DFT results

Formula; Symmetry; Case; Theory; Remark; Result
BaLaCd2Zn2; P-3m1; -; BLYP; -; density of states within about 0.2 eV of the Fermi level 0.928 states/eV per atom
SmLa2O4Br; P4/mmm; -; r2SCAN; -; "density of states within about 0.2 eV of the Fermi level 0.614 states/eV per atom; spin polarisation near the Fermi level 100 %; largest spin moment on one atom 5.001 μB"
Zr3N2; R-3m; at 4.5 GPa; vdW-DF-cx; doubtful: the average over energy may be far from the value at the Fermi level itself, and can even change the other way; density of states within about 0.2 eV of the Fermi level 0.508 states/eV per atom
LaRuRh2B; P4/mmm; -; HSE06; -; density of states within about 0.2 eV of the Fermi level 0.500 states/eV per atom
GeSi7; R3; in the SnSi7 lattice; GFN1-xTB (tight binding); -; density of states within about 0.2 eV of the Fermi level 0.109 states/eV per atom
MgTiPt2; P4/mmm; -; r2SCAN+D3(BJ)-ATM; -; "density of states within about 0.2 eV of the Fermi level 0.366 states/eV per atom; spin polarisation near the Fermi level 28.16 %; largest spin moment on one atom 0.554 μB"
In5Cu; P-3m1; -; LDA (VWN); -; density of states within about 0.2 eV of the Fermi level 0.438 states/eV per atom
L12 Ni3Ge; -; under biaxial strain of -3% in the (111) plane; LDA+SOC; doubtful: the average over energy may be far from the value at the Fermi level itself, and can even change the other way; density of states within about 0.2 eV of the Fermi level 0.552 states/eV per atom
NbIn2; P4/mmm; -; LDA (VWN); -; "density of states within about 0.2 eV of the Fermi level 0.403 states/eV per atom; mean Fermi velocity 5.575 10⁵ m/s"
BaCaGa; I4mm; -; PBEsol; -; "density of states within about 0.2 eV of the Fermi level 0.715 states/eV per atom; mean Fermi velocity 4.127 10⁵ m/s; shear modulus (Hill average) 13.73 GPa; Young's modulus (Hill average) 34.08 GPa; elastic constant C11 40.85 GPa; elastic constant C12 15.74 GPa"
BaMgZn2Al2; P-3m1; -; MS2; -; density of states within about 0.2 eV of the Fermi level 0.436 states/eV per atom
WRu2Si; P4/mmm; -; LDA; -; "density of states within about 0.2 eV of the Fermi level 0.569 states/eV per atom; mean Fermi velocity 5.375 10⁵ m/s; shear modulus (Hill average) 156.6 GPa; Young's modulus (Hill average) 404.8 GPa; elastic constant C11 583.5 GPa; elastic constant C12 147.3 GPa"